Q: What does RPBE//r2SCAN+rVV10 give for the reaction Ti* + HfCl4(g) → [1 Hf in Ti's place]* + TiCl4(g) at a top Ti atom (originally bonded to 5 O) on bare (110) surface of rutile TiO2 (1.15 nm^2 surface supercell) (remark: not checked against measurements; sensitive to the slab's thickness)?
A: The energy of reaction for the conversion is 0.28 eV.

Q: What does r2SCAN+rVV10 give for the reaction In* + HfCl4(g) → [1 Hf in In's place, with 1 Cl adsorbed]* + InCl3(g) at a top In atom (originally bonded to 5 O) on adsorbate-free In2O3(111) (bixbyite) (1.78 nm^2 surface supercell) (remark: not checked against measurements)?
A: The energy of reaction for the conversion is -2.11 eV.

Task: estimate the r2SCAN+rVV10 result for the reaction Cu* + BCl3(g) → [1 B in Cu's place, with 2 Cl adsorbed]* + CuCl(g) at a top Cu atom (originally bonded to 1 O) on clean Cu2O(111) surface (1.24 nm^2 surface supercell) (remark: not checked against measurements; a state may be metastable; its electronic state is in doubt).
Answer: energy of reaction for the conversion -1.45 eV

Q: What does RPBE//r2SCAN+rVV10 give for the reaction Sc* + TiCl4(g) → [1 Ti in Sc's place, with 1 Cl adsorbed]* + ScCl3(g) at a top Sc atom (originally bonded to 5 O) on adsorbate-free Sc2O3(111) (bixbyite) (1.67 nm^2 surface supercell) (remark: not checked against measurements)?
A: The energy of reaction for the conversion is -0.62 eV.

Q: What does r2SCAN+rVV10 give for the reaction Sn* + SiCl4(g) → [1 Si in Sn's place]* + SnCl4(g) at a top Sn atom (originally bonded to 5 O) on bare (110) surface of rutile SnO2 (1.29 nm^2 surface supercell) (remark: not checked against measurements; sensitive to the slab's thickness)?
A: The energy of reaction for the conversion is -0.42 eV.

Q: What does r2SCAN+rVV10 give for the reaction Cr* + NbF5(g) → [1 Nb in Cr's place, with 2 F adsorbed]* + CrF3(g) at a top Cr atom (originally bonded to 5 O) on clean Cr2O3(01-12) surface (1.32 nm^2 surface supercell) (remark: not checked against measurements)?
A: The energy of reaction for the conversion is 0.40 eV.

Q: What does rev-vdW-DF2//r2SCAN+rVV10 give for the reaction Zn* + Al(C2H5)3(g) → [1 Al in Zn's place, with 1 C2H5 adsorbed]* + Zn(C2H5)2(g) at a top Zn atom (originally bonded to 3 O) on clean wurtzite ZnO(10-10) surface (1.34 nm^2 surface supercell) (remark: not checked against measurements)?
A: The energy of reaction for the conversion is -2.82 eV.

Task: estimate the ωB97M-V//r2SCAN+rVV10 result for the reaction Y* + TaCl5(g) → [1 Ta in Y's place, with 2 Cl adsorbed]* + YCl3(g) at a top Y atom (originally bonded to 5 O) on adsorbate-free Y2O3(111) (bixbyite) (1.94 nm^2 surface supercell) (remark: not checked against measurements).
Answer: energy of reaction for the conversion -5.33 eV

Q: What does RPBE//r2SCAN+rVV10 give for the reaction Mg* + WF6(g) → [1 W in Mg's place, with 4 F adsorbed]* + MgF2(g) at a top Mg atom (originally bonded to 5 O) on clean MgO(100) surface (1.41 nm^2 surface supercell) (remark: not checked against measurements; the new atom lies far from the old one's site)?
A: The energy of reaction for the conversion is -1.05 eV.

Q: What does HSE06-D3(BJ)//r2SCAN+rVV10 give for the reaction Hf* + MoF6(g) → [1 Mo in Hf's place, with 2 F adsorbed]* + HfF4(g) at a top Hf atom (originally bonded to 6 O) on HfO2(-111) (monoclinic phase, bare surface) (1.31 nm^2 surface supercell) (remark: not checked against measurements)?
A: The energy of reaction for the conversion is -2.39 eV.

Q: What does ωB97M-V//r2SCAN+rVV10 give for the reaction La* + NbF5(g) → [1 Nb in La's place, with 2 F adsorbed]* + LaF3(g) at a top La atom (originally bonded to 6 O) on clean hexagonal La2O3(0001) surface (1.20 nm^2 surface supercell) (remark: not checked against measurements)?
A: The energy of reaction for the conversion is -1.93 eV.

Q: What does rev-vdW-DF2//r2SCAN+rVV10 give for the reaction Zr* + SiBr4(g) → [1 Si in Zr's place]* + ZrBr4(g) at a top Zr atom (originally bonded to 6 O) on ZrO2(-111) (monoclinic phase, bare surface) (1.33 nm^2 surface supercell) (remark: not checked against measurements)?
A: The energy of reaction for the conversion is 0.65 eV.

Q: What does ωB97M-V//r2SCAN+rVV10 give for the reaction Al* + NbF5(g) → [1 Nb in Al's place, with 2 F adsorbed]* + AlF3(g) at a top Al atom (originally bonded to 3 O) on clean surface of amorphous Al2O3 (1.11 nm^2 surface supercell) (remark: not checked against measurements; one patch of a glass that a learned potential made)?
A: The energy of reaction for the conversion is -1.60 eV.

Task: estimate the HSE06-D3(BJ)//r2SCAN+rVV10 result for the reaction Ni* + NbF5(g) → [1 Nb in Ni's place, with 3 F adsorbed]* + NiF2(g) at a top Ni atom (originally bonded to 5 O) on bare NiO(100) (1.38 nm² cell) (remark: not checked against measurements).
Answer: energy of reaction for the conversion 0.95 eV

Task: estimate the RPBE//r2SCAN+rVV10 result for the reaction Co* + BCl3(g) → [1 B in Co's place, with 1 Cl adsorbed]* + CoCl2(g) at a top Co atom (originally bonded to 5 O) on clean CoO(100) surface (1.42 nm^2 surface supercell) (remark: not checked against measurements).
Answer: energy of reaction for the conversion -1.34 eV

Q: What does RPBE//r2SCAN+rVV10 give for the reaction Ga* + B(CH3)3(g) → [1 B in Ga's place]* + Ga(CH3)3(g) at a top Ga atom (originally bonded to 3 O) on clean β-Ga2O3(010) surface (1.37 nm^2 surface supercell) (remark: not checked against measurements; the surface is metastable, as it has a lower form)?
A: The energy of reaction for the conversion is -1.33 eV.